detachment of the CH₂CHCHCHCHCH ring from Rh(cyclo[CH₂CHCHCHCHCH])* on Rh(100), with both the ring and Rh remaining adsorbed; rev-vdW-DF2 (remark: this method missed its lab check; a bond is so stretched that an adsorbate may be little more than its pieces); activation barrier from the adsorbed reactant: 0.28 eV
reaction Ru(C6H6)(tmm)* → Ru(tmm)* + C6H6* on Ru(0001) precovered with 7.5 NH per nm², 1.59 nm² cell, tmm: trimethylenemethane; optB88-vdW//rev-vdW-DF2 (remark: the same calculation in rev-vdW-DF2 missed its lab check on clean surfaces' barriers; the layer has a lower arrangement that the search missed; the path may rise further; only an estimate, as no saddle converged); activation barrier from the adsorbed reactant: 0.99 eV
reaction MoO2(acac)2* → MoO2(CH3C(O)CHC(CH2)O)(acac)* + H* on Mo(321) precovered with 5.4 CO per nm², 1.67 nm² cell, acac: acetylacetonate; rev-vdW-DF2 (remark: this method missed its lab check on clean surfaces' barriers; the surface itself rearranges; the layer rearranges into a higher form than its reference, and a lower one may exist); activation barrier from the adsorbed reactant: 0.93 eV; energy of the transition state relative to the gas-phase reactant: -4.02 eV
the reaction Mo(N(CH3)2)4* → Mo(CH3NCH2)(N(CH3)2)3* + H* on Si-terminated tetragonal MoSi2(112) precovered with 4.8 CH3 per nm², 1.65 nm² cell; RPBE//rev-vdW-DF2 (remark: the barrier may be too high, as the path starts above the reactants' lowest state; the reactant is unbound in this method, so this means little); activation barrier from the adsorbed reactant: 3.72 eV
reaction AlH(acac)* → Al(acac)* + H* on Al/Ru-terminated RuAl(110), acac: acetylacetonate; optB88-vdW//rev-vdW-DF2 (remark: the same calculation in rev-vdW-DF2 missed its lab check; the top lies below the separated reactants or products); activation barrier from the adsorbed reactant: 0.13 eV
the reaction Rh(CH2CHCH2)(CO)2* → Rh(CO)2* + CH2CHCH2* on Si-terminated MnP-type RhSi(011) (axes b < a < c) precovered with 12.6 Si per nm², 1.58 nm² cell; RPBE//rev-vdW-DF2 (remark: an adsorbed state may be short-lived; the search may have missed a lower arrangement of the layer); activation barrier from the adsorbed reactant: 0.02 eV
the reaction HCHO* → CH2* + O* on Hf/N-terminated HfN(100); rev-vdW-DF2 (remark: this method missed its lab check); activation barrier from the adsorbed reactant: 0.99 eV; energy of the transition state relative to the gas-phase reactant: -1.37 eV
SiBr₂CH₃(ads) → SiBrCH₃(ads) + Br(ads) on C54-TiSi₂(131) (Si/Ti termination, a < b < c); r2SCAN+rVV10//rev-vdW-DF2 (remark: the same calculation in rev-vdW-DF2 missed its lab check); activation barrier from the adsorbed reactant: 0.04 eV
bond-breaking step IrF₆* → IrF₅* + F* on silicon-precovered iridium (211), 3.7 Si nm⁻², surface cell area 1.09 nm²; rev-vdW-DF2 (remark: this method missed its lab check on clean surfaces' barriers; it may split as it lands; further bonds break past the saddle); activation barrier from the adsorbed reactant: 0.00 eV
the reaction Al(CH3)2Cl* → Al(CH3)2* + Cl* on Al/Ni-terminated NiAl(110) precovered with 3.2 CH2CHCH2 per nm², 0.94 nm² cell; RPBE//rev-vdW-DF2 (remark: the saddle has no imaginary mode on a rigid slab; the reactant is unbound in this method, so this means little); activation barrier from the adsorbed reactant: 0.69 eV
reaction SiH3N(CH3)2* → SiH2N(CH3)2* + H* on Si-terminated PtSi(011) (axes b < a < c) precovered with 3.8 PF3 per nm², surface cell area 1.58 nm²; RPBE//rev-vdW-DF2 (remark: the layer rearranges into a lower form than its reference; counts from the reactant's rearranged layer; the reactant is unbound in this method, so this means little); activation barrier from the adsorbed reactant: 0.91 eV
reaction Co(iPr-amd)2* → Co(iPr-amd)* + iPr-amd* on Si-terminated CoSi2(111) precovered with 2.0 N(CH3)2 per nm², 1.49 nm² cell, iPr-amd: N,N'-diisopropylacetamidinate; rev-vdW-DF2 (remark: this method missed its lab check on clean surfaces' barriers; a lower path may have been missed; only an estimate, as no saddle converged); activation barrier from the adsorbed reactant: 0.64 eV; energy of the transition state relative to the gas-phase reactant: -0.73 eV
elementary step CH₃F* + * → CH₃* + F* on Co(0001); optB88-vdW//rev-vdW-DF2 (remark: the same calculation in rev-vdW-DF2 missed its lab check; the barrier may be too low, as DFT didn't follow the whole path); activation barrier from the adsorbed reactant: 1.03 eV; energy of the transition state relative to the gas-phase reactant: 0.76 eV
reaction C2H2* → 2 CH* on Al-terminated θ-CuAl2(001) precovered with 5.5 N per nm², surface cell area 1.46 nm²; rev-vdW-DF2 (remark: this method missed its lab check on clean surfaces' barriers; the surface itself rearranges; the layer rearranges into a higher form than its reference, and a lower one may exist; an adsorbed state may be short-lived; the barrier may be too high, as the path starts above the reactants' lowest state); activation barrier from the adsorbed reactant: 1.05 eV
surface reaction Si₃H₈* → SiH₃SiH₂SiH₂* + H* on silicon-terminated NbSi₂(101̄2) precovered with 7.8 CH₃O/nm², surface cell area 1.53 nm²; rev-vdW-DF2 (remark: this method missed its lab check on clean surfaces' barriers; the surface itself rearranges; an adsorbed state may be short-lived; it may split as it lands; the barrier may be too high, as the path starts above the reactants' lowest state; the layer rearranges into a higher form than its reference, and a lower one may exist); activation barrier from the adsorbed reactant: 1.88 eV
elementary step CHCHCHCHCH* + * → CHCHCHCHC* + H* on Pt(111); rev-vdW-DF2 (remark: this method missed its lab check); activation barrier from the adsorbed reactant: 0.53 eV
COH* → CO* + H* on D0₂₃-ZrAl₃(110), Al-terminated; RPBE//rev-vdW-DF2; activation barrier from the adsorbed reactant: 0.54 eV
the reaction tmm* → CH2C(CH)CH2* + H* on Al/Cu-terminated η2-CuAl(001) (axes b < c < a), tmm: trimethylenemethane; optB88-vdW//rev-vdW-DF2 (remark: the same calculation in rev-vdW-DF2 missed its lab check); activation barrier from the adsorbed reactant: 1.94 eV
reaction Co(Me-amd)2* → Co(CH3NC(CH3)NCH2)(Me-amd)* + H* on Co/Si-terminated CoSi(100) precovered with 10.2 H per nm², 1.56 nm² cell, Me-amd: N,N'-dimethylacetamidinate; r2SCAN+rVV10//rev-vdW-DF2 (remark: the same calculation in rev-vdW-DF2 missed its lab check on clean surfaces' barriers; the energy of spin polarization is rev-vdW-DF2's; the barrier may be far too high, as the path may not begin at the reactant's lowest pose; the slab's lower magnetic state isn't used; may be bound too weakly, as this method favours another spin); activation barrier from the adsorbed reactant: 1.87 eV